PBEsol ΔSCF on r2SCAN+rVV10 geometries gives a surface Zn atom (bonded to 4 O; 1.9 Å below the adsorbate-free surface's top heavy atom) beside reacted TaCl5 (split into Cl4Ta (on In and O) and Cl (on Ga)) on InGaZnO4 (amorphous, 6.9 surface OH per nm²) (coverage 0.86 per nm²) (remark: its lab check passed, but had no case like this; one small patch, and a learned potential made the glass; the surface is metastable, as it has a lower form; other products may be lower) a Zn 2p3/2 BE shift from the substrate signal of 0.31 eV.